Zn7S2Se2Te3 (space group R3m)
functional: hybrid DFT (HSE06)
E_form: -0.74 eV/atom

W₅Ag (space group Cmmm, no. 65)
functional: r2SCAN+D3(BJ)+SOC
E_form: 0.48 eV/atom

Lu₃ScS₈ (space group P1, no. 1)
functional: rev-vdW-DF2
remark: doubtful: it includes the strain energy of another functional's geometry
E_form: -1.89 eV/atom

Ba₂TaSnO₆ (space group Fm-3m, no. 225)
functional: MACE-MPA-0 (machine-learned potential)
E_form: -2.69 eV/atom

In₃P₂Sb (space group I-4m2, no. 119)
functional: DFT-PBEsol
E_form: -0.12 eV/atom

TlIn₃H₄Se₄ (space group P1, no. 1)
functional: MACE-MPA-0+D3(BJ) (machine-learned potential)
E_form: -0.30 eV/atom

MgHf₃O₄ (space group Pm-3m, no. 221)
functional: WC
E_form: -2.16 eV/atom

PdAg₂I₆ (space group P-31m, no. 162)
functional: PET-MAD-S 1.6 (machine-learned potential)
E_form: -0.33 eV/atom

Cu2In2Sb (space group P-3m1)
functional: DFT (r2SCAN)
E_form: 0.10 eV/atom

KAgAl₂S₄ (space group I-42m, no. 121)
functional: LAK
remark: doubtful: it includes the strain energy of another functional's geometry
E_form: -1.15 eV/atom

Be2Mg2STe3 (space group P-4m2)
functional: DFT (LDA)
E_form: -0.64 eV/atom

Sr₂Nb₂Se₇ (space group Cmc2₁, no. 36)
functional: DFT (r2SCAN)
E_form: -1.26 eV/atom

Rb2Pt3Se4 (space group Fmmm)
functional: DFT (r2SCAN)
E_form: -0.80 eV/atom

Mg₂TeH₂ (space group I4/mmm, no. 139)
functional: DFT (r2SCAN)
E_form: -0.37 eV/atom

AuCu₂PSe₄ (space group I-42m, no. 121)
functional: optB88-vdW
E_form: 0.02 eV/atom

Ta2W5 (space group R-3m)
functional: DFT-PBEsol
E_form: -0.10 eV/atom

CsNa₂H₃ (space group Immm, no. 71)
functional: DFT-PBEsol
E_form: -0.21 eV/atom

Sb2O5 (space group C2/c)
functional: DFT (r2SCAN)
E_form: -1.41 eV/atom
measured: formation enthalpy = -234 kcal/mol (298 K)

PdIrGeSi (space group Cmmm)
functional: DFT-PBEsol
E_form: -0.33 eV/atom

Tl₂SCl₆ (space group Fm-3m, no. 225)
functional: PET-OMAD-S (machine-learned potential)
E_form: -0.60 eV/atom

RbKSb₂S₄ (space group C2, no. 5)
functional: r2SCAN+SOC
E_form: -0.88 eV/atom

BeHg₂ZnS₄ (space group P3m1, no. 156)
functional: DFT (r2SCAN)
E_form: -0.56 eV/atom

ScTaO₄ (space group I-4m2, no. 119)
functional: RPA@r2SCAN
E_form: -3.39 eV/atom

CdIn4Sb4S (space group R3m)
functional: AM05
E_form: -0.17 eV/atom

InAsSnS (space group R3m, no. 160)
functional: hybrid DFT (HSE06)
remark: doubtful: it includes the strain energy of another functional's geometry
E_form: -0.22 eV/atom

In₄SOTe₄ (space group Imm2, no. 44)
functional: DFT-PBEsol
E_form: -0.37 eV/atom

MgInCu (space group P4/nmm)
functional: PET-MAD-S 1.6 (machine-learned potential)
E_form: -0.05 eV/atom

ZnAlSbS (space group R3m)
functional: hybrid DFT (HSE06)
remark: doubtful: it includes the strain energy of another functional's geometry
E_form: -0.55 eV/atom

CaCuGe (space group P6₃/mmc, no. 194)
functional: DFT-PBEsol
E_form: -0.45 eV/atom

Cs₄CuAu₂Ag (space group Pmm2, no. 25)
functional: hybrid DFT (HSE06)
E_form: -0.05 eV/atom

CsBaSrO₆I (space group R3, no. 146)
functional: SCAN+rVV10
remark: doubtful: it includes the strain energy of another functional's geometry
E_form: -1.98 eV/atom

MgCu₃B (space group Amm2, no. 38)
functional: DFT-PBEsol
E_form: 0.20 eV/atom